DFT results

Ce2TeI2, two-dimensional crystal | PBE+D3(BJ) | heat of formation: -1.40 eV/atom